{"compound": "Ni2CaO4", "space_group": "P2/c, no. 13", "method": "PBE+U", "a [angstrom]": 5.901, "cell parameter along the b axis [angstrom]": 4.988, "cell parameter along the c axis [angstrom]": 12.07, "angle between the a and c axes of the conventional cell [degrees]": 115.3}
{"compound": "Ta2NbMo5", "space_group": "I4/mmm", "method": "PBEsol", "bulk modulus K [GPa]": 252}
{"compound": "Nb3Al", "space_group": "Immm, no. 71", "method": "LAK", "DOS near EF (about ±0.2 eV) [states/eV per atom]": 0.867, "mean magnitude of the group velocity on the Fermi surface [10⁵ m/s]": 3.583}
{"compound": "In3SrBa2Si3H3", "space_group": "R3, no. 146", "method": "HSE06", "computed bandgap [eV]": 0.97}
{"compound": "CuFe2Zr3", "space_group": "Cmmm, no. 65", "method": "r2SCAN", "a [angstrom]": 4.542, "cell parameter along the b axis [angstrom]": 13.58, "cell parameter along the c axis [angstrom]": 3.154, "calculated density [g cm⁻³]": 7.664, "average nearest-neighbor distance [angstrom]": 2.730}
{"compound": "AuPd5P", "space_group": "P4/mmm, no. 123", "method": "PET-MAD-S 1.6 (machine-learned potential)", "remark": "without LO-TO splitting", "highest-frequency Γ mode without LO–TO splitting [cm-1]": 306}
{"compound": "ZnIn2Te2", "space_group": "P2_1/m, no. 11", "method": "PBEsol", "heat of formation [eV/atom]": -0.15}
{"compound": "Ni4Pd3Mn", "space_group": "I4/mmm, no. 139", "method": "HSE06", "DOS near EF (about ±0.2 eV) [states/eV per atom]": 0.319, "spin polarisation near the Fermi level [%]": -18.34, "largest on-site spin moment [μB]": 4.314}
{"compound": "HgPb2S3", "space_group": "I4/mmm, no. 139", "method": "PBEsol", "mean atomic volume [A^3/atom]": 24.2}
{"compound": "ordered AlAs0.8P0.2", "space_group": "I-4, no. 82", "method": "GW (G₀W₀@r²SCAN)", "computed bandgap [eV]": 2.29}
{"compound": "Hg3Sc2Sb4", "space_group": "P-43m, no. 215", "system": "uniaxial strain ∥ [110]: +3.6%", "method": "PET-MAD-S 1.6 (machine-learned potential)", "strain energy Es [meV/atom]": 5.363, "uniaxial stress (tension positive) [GPa]": 1.275}
{"compound": "Mn3CrHf2", "space_group": "R-3m, no. 166", "system": "+2.4% isotropic strain within the (10-10) plane", "method": "r2SCAN", "remark": "doubtful", "magnetic moment [μB per atom]": 0.53}
{"compound": "ordered MnS0.5Te0.5", "space_group": "I-42d, no. 122", "method": "PBEsol", "remark": "not the ground state", "min. optical phonon freq. at Γ (imag. as negative) [cm-1]": 53.96}
{"compound": "Nb8Re", "space_group": "I4/mmm", "method": "HSE06", "computed bandgap [eV]": 0.00}
{"compound": "IrNdAs", "space_group": "I4_1md, no. 109", "system": "in the NdIrP lattice", "method": "HSE06", "DOS near EF (about ±0.2 eV) [states/eV per atom]": 0.400, "spin polarisation near the Fermi level [%]": 3.07, "largest on-site spin moment [μB]": 2.875}
{"compound": "Cu3Ag2Sn", "space_group": "Amm2", "method": "r2SCAN", "mean atomic volume [A^3/atom]": 15.3}
{"compound": "CuPdCo4", "space_group": "P-6, no. 174", "method": "PBEsol", "magnetic moment [μB per atom]": 1.19}
{"compound": "Hg3BeS4", "space_group": "P-43m, no. 215", "system": "-1.2% isotropic strain within the (001) plane", "method": "M06-SX", "computed bandgap [eV]": 1.52}
{"compound": "Ge4SiC3", "space_group": "R3m", "method": "BEEF-vdW", "DOS near EF (about ±0.2 eV) [states/eV per atom]": 0.256}
{"compound": "Au3Co2Ti3", "space_group": "P-62m, no. 189", "system": "at a pressure of 8 GPa", "method": "rMS-RPBEl", "DOS near EF (about ±0.2 eV) [states/eV per atom]": 0.682}
{"compound": "Co2Mo3V4", "space_group": "P-3m1, no. 164", "system": "at a pressure of 8 GPa", "method": "PBEsol", "mean atomic volume [A^3/atom]": 12.6}
{"compound": "AlCr2", "space_group": "P-3m1, no. 164", "system": "120° spiral magnetic order", "method": "PBEsol", "mean atomic volume [A^3/atom]": 12.0}
{"compound": "Bi2Ba5OTe", "space_group": "P4/mmm, no. 123", "method": "SevenNet-0+D3(BJ) (machine-learned potential)", "bulk modulus K [GPa]": 33}
{"compound": "Cs2TeO2F4", "space_group": "I4/mmm, no. 139", "system": "at a pressure of 2 GPa", "method": "HSE06", "computed minimum direct energy gap [eV]": 5.342}